Computed values

formula	space group	case	method	G [GPa]	Young's modulus [GPa]
molybdenum dinitride (MoN2)	P6_3/mmc, No. 194	-	r2SCAN	217	540
LaPdSb	P6_3mc, No. 186	-	r2SCAN	34	90
Ba4ZrIr2O12	R-3m	-	r2SCAN	62	159
CoNiO3	R3, No. 146	-	r2SCAN+U	117	299
TlFeO2	P21	-	r2SCAN	16	39
CsCeSiSe4	P212121	-	r2SCAN+rVV10	12	30
CCo3Li	Pm-3m, No. 221	-	PBEsol	106	272
CoFeLiMg2S5	C2, No. 5	-	r2SCAN	21	56
LaSc(BH4)6	Fm-3	-	r2SCAN	16	41
CrFe5N2Ti6	Imma, No. 74	-	r2SCAN	120	293
Y2Nb2O7	Fd-3m	-	r2SCAN	90	234
BaO6V4	P4/mmm, No. 123	-	r2SCAN	123	302
Fe3GeIr8	P-62m, No. 189	-	r2SCAN	125	327
hollandite Cr4O8Rb	-	-	r2SCAN+U	62	164
H3Mo2Re2	P3m1, No. 156	-	r2SCAN	125	327
Mn4Rh3Pt	R-3m	-	r2SCAN	82	213
ordered LaBeGe0.5Si0.5	P6_3mc, No. 186	-	r2SCAN	69.1	162
AlRhScZn	F-43m, No. 216	-	r2SCAN	39.8	109
AlFe8	R-3, No. 148	-	r2SCAN	79	203
AlMn8Ti7	Pm-3m, No. 221	-	r2SCAN	65	153
disilver sulfide (Ag2S)	Cmcm, No. 63	spin-paired calculation	r2SCAN+rVV10	10.4	29
BMn3	Pnma, No. 62	-	r2SCAN	114	251
AsCoMn	Pnma, No. 62	-	r2SCAN	67	161
Fe2Ru3RhSn2	Pn-3m	-	r2SCAN	99	259